With DFT (LDA), we obtain for Pb4Cd2O4Br3Cl in P1 (remark: doubtful: it includes the strain energy of another functional's geometry) an energy of mixing from Pb2CdO2Cl2 and Pb2CdO2Br2 in the C2/m structure of 1.453 meV/atom.